BaHf2CuP4 (space group Cmcm, orthorhombic) was studied in r2SCAN, where its density of states at the Fermi energy including spin-orbit interaction equals 0.31 per eV per atom. Within r2SCAN, HfNbGe (space group I4/mmm, tetragonal) is found to have a density of states at the Fermi energy including spin-orbit interaction of 0.45 per eV per atom. MgTaCo4 (space group F-43m, cubic) was studied in r2SCAN, where its density of states at the Fermi energy including spin-orbit interaction equals 1.02 per eV per atom and its SOC-corrected cohesive energy equals 4.65 eV atom⁻¹. Hf2Au6Ga (space group C2/m, monoclinic) was studied in r2SCAN, where its density of states at the Fermi energy including spin-orbit interaction equals 0.26 per eV per atom. W2Cu3Ga8 (space group I-43d, cubic) was studied in r2SCAN, where its density of states at the Fermi energy including spin-orbit interaction equals 0.24 per eV per atom. Within r2SCAN, LaAu2InGe (space group P4/nmm, tetragonal) is found to have a density of states at the Fermi energy including spin-orbit interaction of 0.34 per eV per atom. Zr2PtGa3 (space group Fmmm) was studied in r2SCAN, where its density of states at the Fermi energy including spin-orbit interaction equals 0.37 per eV per atom. Within r2SCAN, Np2Tc3Ge4 (space group P21/c) is found to have a density of states at the Fermi energy including spin-orbit interaction of 0.64 per eV per atom. Ba3SrAm2Ir2O12 (space group P-4, tetragonal) was studied in r2SCAN, where its density of states at the Fermi energy including spin-orbit interaction equals 0.34 per eV per atom. CoIr2Ga3 (space group P4/mmm, tetragonal) was studied in r2SCAN, where its density of states at the Fermi energy including spin-orbit interaction equals 0.25 per eV per atom. MnCrTe3 (space group R-3, rhombohedral) was studied in r2SCAN+rVV10, where its density of states at the Fermi energy including spin-orbit interaction equals 0.29 per eV per atom. Within r2SCAN, Pt6CuZn3 (space group P2_1/m, monoclinic) is found to have a density of states at the Fermi energy including spin-orbit interaction of 0.53 per eV per atom and a SOC-corrected cohesive energy of 4.27 eV atom⁻¹. WMo (space group P4/nmm, tetragonal) was studied in r2SCAN, where its density of states at the Fermi energy including spin-orbit interaction equals 0.47 per eV per atom. Within r2SCAN+rVV10, Y3BiP2 (space group P-3m1, trigonal) is found to have a density of states at the Fermi energy including spin-orbit interaction of 0.25 per eV per atom. Within r2SCAN, CaPd2SnSb (space group P4/nmm, tetragonal) is found to have a density of states at the Fermi energy including spin-orbit interaction of 0.48 per eV per atom. Within r2SCAN, Ru3Rh3Pt (space group P6_3/m, hexagonal) is found to have a density of states at the Fermi energy including spin-orbit interaction of 1.19 per eV per atom and a SOC-corrected cohesive energy of 5.58 eV atom⁻¹. MgHfZn6 (space group Amm2) was studied in r2SCAN, where its density of states at the Fermi energy including spin-orbit interaction equals 0.31 per eV per atom and its SOC-corrected cohesive energy equals 2.22 eV atom⁻¹. NiPd2Pt3 (space group C2/c, monoclinic) was studied in r2SCAN, where its density of states at the Fermi energy including spin-orbit interaction equals 1.12 per eV per atom. Within r2SCAN, Zr2Mn3Sn (space group P63/mmc) is found to have a density of states at the Fermi energy including spin-orbit interaction of 0.52 per eV per atom. Within r2SCAN, Ca2Pt7Ga12 (space group P-6, hexagonal) is found to have a density of states at the Fermi energy including spin-orbit interaction of 0.26 per eV per atom. Within r2SCAN, Pd8Au2In (space group C2/m) is found to have a density of states at the Fermi energy including spin-orbit interaction of 0.78 per eV per atom. LaIrPF (space group P4/nmm, tetragonal) was studied in r2SCAN, where its density of states at the Fermi energy including spin-orbit interaction equals 0.08 per eV per atom and its SOC-corrected cohesive energy equals 5.91 eV atom⁻¹. PrPt (space group Cmcm, orthorhombic) was studied in r2SCAN, where its density of states at the Fermi energy including spin-orbit interaction equals 0.64 per eV per atom. Ca3Sn5 (space group Cmcm, orthorhombic) was studied in r2SCAN, where its density of states at the Fermi energy including spin-orbit interaction equals 0.37 per eV per atom. AmS3 (space group P21/m) was studied in r2SCAN+rVV10, where its density of states at the Fermi energy including spin-orbit interaction equals 0.39 per eV per atom. Within r2SCAN, Ir3InAl2 (space group P4/mmm, tetragonal) is found to have a density of states at the Fermi energy including spin-orbit interaction of 0.30 per eV per atom. Within r2SCAN+rVV10, RuI2Cl2 (space group Cmmm) is found to have a density of states at the Fermi energy including spin-orbit interaction of 0.43 per eV per atom. Within r2SCAN, Ta5Nb2W5 (space group C2/m) is found to have a density of states at the Fermi energy including spin-orbit interaction of 0.82 per eV per atom and a SOC-corrected cohesive energy of 7.41 eV atom⁻¹. Cu2Au3Al2 (space group Immm, orthorhombic) was studied in r2SCAN, where its density of states at the Fermi energy including spin-orbit interaction equals 0.20 per eV per atom. Within r2SCAN, CaGaTeO5 (space group C2/c) is found to have a density of states at the Fermi energy including spin-orbit interaction of 0.11 per eV per atom. Within r2SCAN+rVV10, Cs2PaNpSe6 (space group Fm-3m, cubic) is found to have a density of states at the Fermi energy including spin-orbit interaction of 0.66 per eV per atom. Sr2IrSn8 (space group P4/mmm, tetragonal) was studied in r2SCAN, where its density of states at the Fermi energy including spin-orbit interaction equals 0.25 per eV per atom.